First-principles data

## YMgZn0.476Al0.524 [P-62m], substitutionally disordered alloy
r2SCAN meta-GGA results
formation enthalpy: -0.34 eV/atom

## cubic PdRhYCa [F-43m], Va_Pd⁰, Pd-rich
r2SCAN meta-GGA results
defect formation energy (no ionic relaxation): 1.42 eV
change in total magnetic moment: 0.0 μB

## cubic Co4MgTb [F-43m], (110) facet, TbMgCo2 termination above 2 Co
r2SCAN meta-GGA results
vacuum work function: 3.34 eV

## AgInS2 [Pna21], interstitial Ag, in the growth that favours it most
r2SCAN with HSE06 band edges results
charge-state +1 formation energy (EF at the VB maximum): -0.18 eV
charge-state 0 formation energy (EF at the VB maximum): 1.40 eV